Simulation summary

HSE06 on r2SCAN+rVV10 geometries gives a free-standing (011) film of 8 cation layers cut from non-polar orthorhombic (Pbcn) Hf0.5Zr0.5O2 (indexed on a 4.9 × 5.7 × 5.2 Å cell, Hf and Zr in alternate planes, bare) (remark: not checked against measurements) a surface energy (mean of both faces) of 1.60 J/m², an energy relative to the bulk monoclinic (P21/c) phase of 560.5 meV per cation, an energy of the crystal that it was cut from relative to the bulk monoclinic (P21/c) phase of 84.1 meV per cation and a magnitude of the difference between its faces' vacuum levels of 0.29 eV.
r2SCAN on r2SCAN+rVV10 geometries gives a surface N atom (bonded to 3 Al, and to Al of the adsorbate; 1.6 Å below the adsorbate-free surface's top heavy atom) beside the adsorbed product of the step N-H* + N-AlMe2* → (N)2AlMe* + CH4 (earlier: AlMe3 monomer binds at N-H and loses Me as CH4) on (10-10)-oriented AlN whose outermost Al atoms each carry one NH2 and whose outermost N atoms each carry one H (coverage 1.08 per nm²) (remark: the product may have lower forms) a Bader charge of N (ground state) of -2.40 e and a Bader charge of N (with the core hole, counting its charge) of -1.77 e.
LAK on r2SCAN geometries predicts that an O atom (bonded to 2 In, 1 Ga and 1 Zn; 3.56 Å from the defect) at interstitial H (charge -1; as a hydroxyl; nearest metals Zn at 2.4 Å, In at 2.7 Å, In at 2.8 Å, Zn at 2.9 Å and In at 2.9 Å) in a-InGaZnO4 (low density, 4.75 g/cc) (remark: such values missed their lab check; a learned potential made the glass; metals trap two of the electrons, and in HSE06 such forms are almost never as stable as charge +1; includes a lasting rearrangement of the glass) has a quadrupole coupling C_Q of ¹⁷O of 3.79 MHz.
ωB97M(2) with measured sublimation enthalpies gives the reaction MoHCp(CO)3(g) + 5 H2O(g) → Mo(s) + 8 CO(g) + 8 H2(g) (remark: the same calculation in ωB97M-V missed its lab check) a reaction enthalpy at 298 K of 7.16 eV.
PBEsol on HSE06 geometries predicts that the model's only O atom bonded to two Ga, one Hf and one In in the amorphous In3GaZn2O8 in a stack of amorphous HfO2 on amorphous In3GaZn2O8 (remark: atoms' shifts narrowly missed their lab check; one small model of the interface) has an initial-state O 1s binding-energy shift (relative to the mean line inside the amorphous In3GaZn2O8) of 0.18 eV.
r²SCAN predicts that a vacancy of O in monoclinic HfO2 (P21/c) (charge +2, on the O site with 3 Hf at 2.04 to 2.14 Å) (remark: such values missed their lab check) has an initial-state O 1s binding-energy shift from the perfect crystal (one atom 4.2 Å from the defect's centre) of 0.61 eV and an initial-state O 1s binding-energy shift from the perfect crystal (one atom 4.3 Å from the defect's centre) of 0.78 eV.
transition-state theory on optB88-vdW//r2SCAN+rVV10 gives the reaction O-H* + Hf(MeCp)2Me(OMe) → O-Hf(MeCp)2(OMe)* + CH4 (Hf(MeCp)2Me(OMe) = methoxo(methyl)bis(methylcyclopentadienyl)hafnium) at a full inhibitor layer of acetic acid (bound by AcOH + OH* → C2H3O2* + H2O; 3.4 per nm²) on amorphous SiO2 with 4.1 OH per nm² (1.45 nm² cell, gas at 10 Pa) (remark: not checked against measurements; a spectator ligand has slipped on or left its metal; one patch of a glass that a learned potential made; the slab has a lower form; with estimated vibrations) a log10 of the net rate per site in s⁻¹, ignoring competing reactions (150 °C) of -10.6, a log10 of the net rate per site in s⁻¹, ignoring competing reactions (250 °C) of -9.2 and a log10 of the net rate per site in s⁻¹, ignoring competing reactions (350 °C) of -8.3.
r2SCAN molecular dynamics gives the recoil ejection of Al from the surface of bare α-Al2O3(0001) (kick 25° from the outward normal at a random open azimuth to the Al atom, which has 3 Al-O bonds to the surface and is outermost, 1.37 nm² cell at 0 K, one trajectory after a recoil of 18.42 eV) a rise of the Al (at 5.58 fs) of 0.57 Å, a rise of the Al (at 10.81 fs) of 1.07 Å, a rise of the Al (at 16.75 fs) of 1.56 Å, a rise of the Al (at 23.59 fs) of 2.04 Å, a rise of the Al (at 31.2 fs) of 2.51 Å and a rise of the Al (at 41.18 fs) of 3.03 Å.
HSE06 on r2SCAN geometries gives SiGe (F-43m) with B replacing 3.12% of the Ge atoms (7.3×10²⁰ cm⁻³) (ordered alloy, periodic array of neutral dopants, at the undoped r2SCAN lattice, no spin-orbit coupling) (remark: not checked against measurements) a number of free holes per dopant of 1 and a computed band gap of the undoped host of 1.091 eV.
r2SCAN+SOC predicts that theta-TaN (P-6m2) (remark: not checked against measurements) has an electron-phonon coupling constant λ of 0.0513, a transport electron-phonon coupling constant λ_tr (along a) of 0.0569, a transport electron-phonon coupling constant λ_tr (along c) of 0.0651 and a logarithmic average phonon energy ω_log of 22.7 meV.
ωB97M-V/SMD//B3LYP-D4 predicts that the first intermediate in the aqueous cleavage of the Si-O bond of SiH(OSiH3)2-OSiH3 (a cluster model of hydrogen silsesquioxane) by HF with H3O⁺ (3 further explicit waters, etchant at 1 mol/L, its parts already together, associative path; at this point: adduct) has a Si-O Wiberg bond order (bond to the leaving group) of 0.67, an intrinsic atomic orbital charge on the central Si of 1.67 e, an intrinsic atomic orbital charge on the leaving O of -0.99 e and a Si-F Wiberg bond order (new bond) of 0.51.
CCSD(T)//ωB97X-D3(BJ) predicts that gaseous BFI (name: fluoroiodoboron) has an adiabatic ionization energy of 7.40 eV.